## monoclinic ZrO2 in P21/c, Co on Zr's site
DFT-HSE06 results
remark: the carriers may be the host's own; a charge may not be stable; a further charge may be stable; this method missed its lab check
most positive thermodynamically stable charge state: 3 e

## F-for-S substitution in a freestanding 2H-phase WS2 monolayer
dielectric-dependent range-separated hybrid r2SCAN results
maximum stable defect charge q_max: 1 e
lower end of the range of stable charges: -1 e

## ordered In0.125Al0.875N in Cm, monoclinic, lithium interstitial defect, an ordered alloy
r2SCAN with HSE06 band edges results
remark: a lower state may be missing
most positive thermodynamically stable charge state: 1 e
lowest stable net charge: 0.00 e

## cubic gallium arsenide, zinc interstitial defect
r2SCAN with HSE06 band edges results
remark: a lower state may be missing
most positive thermodynamically stable charge state: 2 e
lowest stable net charge: 0.00 e

## cubic strontium titanate, substitutional tungsten impurity at the strontium site
r2SCAN with HSE06 band edges results
remark: a further charge may be stable
most positive thermodynamically stable charge state: 4 e
lowest stable net charge: 1 e

## rutile titanium dioxide in P42/mnm, tetragonal, substitutional bromine impurity at the oxygen site
DD-RSH-CAM results
remark: a further charge may be stable; this method missed its lab check
most positive thermodynamically stable charge state: 1 e
lowest stable net charge: 0.00 e

## h-boron nitride, substitutional iridium impurity at the boron site
r2SCAN+rVV10 with HSE06 band edges results
most positive thermodynamically stable charge state: 2 e
lowest stable net charge: -3 e

## Al7BN8 in Cm, monoclinic, substitutional tin impurity at the aluminum site, an ordered alloy, on the 4b site with 4 N neighbours at a mean 1.90 Å
r2SCAN with HSE06 band edges results
remark: this method missed its lab check
most positive thermodynamically stable charge state: 1 e
lowest stable net charge: -1 e

## GeSi3 in P-4m2, Co on Si's site, an ordered alloy, on the 1c site with 4 Si neighbours at a mean 2.36 Å
DFT-HSE06 results
remark: a charge may not be stable; this method missed its lab check
most positive thermodynamically stable charge state: 1 e
lowest stable net charge: -2 e

## zinc-blende aluminum phosphide in F-43m, cubic, substitutional sodium impurity at the aluminum site
DD-RSH-CAM results
remark: a charge may not be stable; a further charge may be stable
most positive thermodynamically stable charge state: 2 e

## ferroelectric lithium niobate, substitutional arsenic impurity at the oxygen site
DD-RSH-CAM results
remark: a further charge may be stable; this method missed its lab check
most positive thermodynamically stable charge state: 3 e
lowest stable net charge: -1 e

## rhombohedral molybdenum disulfide, substitutional ruthenium impurity at the molybdenum site
DD-RSH-CAM results
most positive thermodynamically stable charge state: 1 e

## zinc-blende Ge0.5Si0.5, substitutional zinc impurity at the germanium site
DD-RSH-CAM results
remark: a further charge may be stable
most positive thermodynamically stable charge state: 0.00 e
lowest stable net charge: -2 e

## Ta3N5 in Cmcm, interstitial Ni
DFT-HSE06 results
remark: a lower state may be missing; a further charge may be stable; this method missed its lab check
most positive thermodynamically stable charge state: 2 e
lowest stable net charge: 0.00 e

## rhombohedral lanthanum aluminate, substitutional tin impurity at the aluminum site
DD-RSH-CAM results
remark: a further charge may be stable; this method missed its lab check
most positive thermodynamically stable charge state: 1 e
lowest stable net charge: 0.00 e

## 2H-WSe2 in P63/mmc, Sr on W's site
DFT-HSE06 results
remark: a further charge may be stable
most positive thermodynamically stable charge state: 0.00 e
lowest stable net charge: -2 e

## rutile germanium dioxide, substitutional boron impurity at the oxygen site
r2SCAN with HSE06 band edges results
most positive thermodynamically stable charge state: 5 e
lowest stable net charge: -1 e

## AlSb (aluminum antimonide) in F-43m, cubic, substitutional iron impurity at the aluminum site
r2SCAN+rVV10 with HSE06 band edges results
remark: this method missed its lab check
most positive thermodynamically stable charge state: 0.00 e

## normal spinel magnesium aluminate, substitutional arsenic impurity at the oxygen site
DFT-HSE06 results
remark: a further charge may be stable; not checked against measurements
most positive thermodynamically stable charge state: 3 e
lowest stable net charge: -1 e

## LiNbO3-type lithium tantalate, substitutional indium impurity at the lithium site
r2SCAN with HSE06 band edges results
remark: a further charge may be stable
most positive thermodynamically stable charge state: 2 e
lowest stable net charge: 0.00 e

## 4H-silicon carbide, ruthenium interstitial defect
DFT-HSE06 results
remark: a lower state may be missing; a further charge may be stable; this method missed its lab check
most positive thermodynamically stable charge state: 2 e
lowest stable net charge: -2 e

## α-As2Te3 in C2/m, Zr on As's site, on the 4i site with 6 Te neighbours at a mean 2.87 Å
DFT-HSE06 results
remark: a charge may not be stable; a further charge may be stable; this method missed its lab check
most positive thermodynamically stable charge state: 1 e
lowest stable net charge: -3 e

## ordered Hf0.5Zr0.5O2 in P-1, triclinic, substitutional antimony impurity at the hafnium site, an ordered alloy
r2SCAN with HSE06 band edges results
remark: this method missed its lab check
most positive thermodynamically stable charge state: 1 e
lowest stable net charge: -1 e

## rutile tin dioxide, palladium interstitial defect
r2SCAN with HSE06 band edges results
remark: a further charge may be stable; a lower state may be missing
most positive thermodynamically stable charge state: 4 e
lowest stable net charge: 0.00 e

## ZB indium phosphide, substitutional tin impurity at the indium site
r2SCAN+rVV10 with HSE06 band edges results
remark: this method missed its lab check
most positive thermodynamically stable charge state: 1 e
lowest stable net charge: 0.00 e

## Si2CN4 (silicon carbodiimide nitride) in Aea2, orthorhombic, substitutional fluorine impurity at the nitrogen site, on the 8b site with 1 C neighbours at a mean 1.21 Å
DD-RSH-CAM results
remark: a further charge may be stable; the carriers may be the host's own; a charge may not be stable
most positive thermodynamically stable charge state: 2 e

## C (carbon) in Fd-3m, cubic, molybdenum substitutional
DFT-HSE06 results
remark: a charge may not be stable
most positive thermodynamically stable charge state: 2 e

## baddeleyite-type hafnium oxide, iron interstitial defect
r2SCAN with HSE06 band edges results
remark: a lower state may be missing; the carriers may be the host's own; a charge may not be stable
most positive thermodynamically stable charge state: 4 e

## tetragonal PbTiO3 in P4mm, Ru on Ti's site
DD-RSH-CAM results
remark: a further charge may be stable
most positive thermodynamically stable charge state: 1 e

## YAl3N4 in Cm, interstitial Mg, an ordered alloy
DFT-HSE06 results
remark: a lower state may be missing; a further charge may be stable; this method missed its lab check
most positive thermodynamically stable charge state: 2 e
lowest stable net charge: 0.00 e

## hexagonal lanthanum oxide in P-3m1, trigonal, substitutional phosphorus impurity at the oxygen site, on the 2d site with 4 La + 3 O neighbours at a mean 2.60 Å
DD-RSH-CAM results
remark: a further charge may be stable; this method missed its lab check
most positive thermodynamically stable charge state: 5 e
lowest stable net charge: -1 e

## beta-Ga2O3 in C2/m, C on Ga's site, on the 4i site with 4 O neighbours at a mean 1.85 Å
DD-RSH-CAM results
remark: this method missed its lab check
most positive thermodynamically stable charge state: 1 e
lowest stable net charge: 0.00 e